- tetragonal SnTe3 (tin telluride) (No. 123), (001) surface: r2SCAN meta-GGA (remark: on the SnTe side of (001), O next to Sn, H to Te) H2O dissociation barrier relative to the adsorbed molecule at the r2SCAN level 1.27 eV, activation barrier Ea for dissociative adsorption of H2O(g) calculated with the r2SCAN functional 0.98 eV, r2SCAN dissociative adsorption energy of H2O (adjacent fragments) 0.83 eV, energy of the H2O dissociation transition state with the r2SCAN functional 0.98 eV
- rock-salt manganese mononitride (No. 225), (110) surface: r2SCAN meta-GGA (remark: on (110), O next to Mn, H to Mn and N) H2O dissociation barrier relative to the adsorbed molecule at the r2SCAN level 0.14 eV, energy of the H2O dissociation transition state with the r2SCAN functional -0.54 eV
- cubic Mn-Ga compound MnGa4 (No. 229), (110) surface: r2SCAN meta-GGA (remark: on (110), O next to Ga, H to Ga and Mn) H2O dissociation barrier relative to the adsorbed molecule at the r2SCAN level 0.82 eV, activation barrier Ea for dissociative adsorption of H2O(g) calculated with the r2SCAN functional 0.47 eV, energy of the H2O dissociation transition state with the r2SCAN functional 0.47 eV
- orthorhombic Pd-Au-Al compound Pd6AuAl (No. 63), (010) surface: r2SCAN meta-GGA (remark: on (010), next to Pd) H2O dissociation barrier relative to the adsorbed molecule at the r2SCAN level 1.17 eV, activation barrier Ea for dissociative adsorption of H2O(g) calculated with the r2SCAN functional 0.71 eV, r2SCAN dissociative adsorption energy of H2O (adjacent fragments) -0.03 eV, energy of the H2O dissociation transition state with the r2SCAN functional 0.71 eV
- orthorhombic MgRuRhIrGeSi (No. 62), (001) surface: r2SCAN meta-GGA (remark: on (001), O next to Mg, H to Ir) H2O dissociation barrier relative to the adsorbed molecule at the r2SCAN level 0.67 eV, energy of the H2O dissociation transition state with the r2SCAN functional -0.11 eV
- Ti2InN MAX phase, (10-10) surface: r2SCAN meta-GGA (remark: on (10−10), next to Ti) H2O dissociation barrier relative to the adsorbed molecule at the r2SCAN level 0.47 eV, energy of the H2O dissociation transition state with the r2SCAN functional -0.34 eV, r2SCAN dissociative adsorption energy of H2O (adjacent fragments) -1.67 eV
- Nb2VC3 (P4/nmm), (001) surface: r2SCAN meta-GGA (remark: on the second side of (001), O next to Nb, H to C and Nb) H2O dissociation barrier relative to the adsorbed molecule at the r2SCAN level 0.73 eV, energy of the H2O dissociation transition state with the r2SCAN functional -0.04 eV
- orthorhombic Th3As5S (No. 59), (001) surface: r2SCAN meta-GGA (remark: on (001), O next to Th, H to As and Th) H2O dissociation barrier relative to the adsorbed molecule at the r2SCAN level 0.72 eV, energy of the H2O dissociation transition state with the r2SCAN functional -0.15 eV
- tetragonal Mo5OsGaSi (molybdenum osmium gallium silicide) (No. 99), (001) surface: r2SCAN meta-GGA (remark: on the Si side of (001), nearest to Si) H2O dissociation barrier relative to the adsorbed molecule at the r2SCAN level 0.03 eV, energy of the H2O dissociation transition state with the r2SCAN functional -0.81 eV
- Nb3Co2Au3 (P4mm), (001) surface: r2SCAN meta-GGA (remark: on the first side of (001), next to Au) H2O dissociation barrier relative to the adsorbed molecule at the r2SCAN level 1.43 eV, activation barrier Ea for dissociative adsorption of H2O(g) calculated with the r2SCAN functional 1.16 eV, r2SCAN dissociative adsorption energy of H2O (adjacent fragments) 0.51 eV, energy of the H2O dissociation transition state with the r2SCAN functional 1.16 eV
- Hf11N12 (R-3m), (0001) surface: r2SCAN meta-GGA (remark: on (0001), O nearest to Hf, H to N) H2O dissociation barrier relative to the adsorbed molecule at the r2SCAN level 0.12 eV, energy of the H2O dissociation transition state with the r2SCAN functional -0.25 eV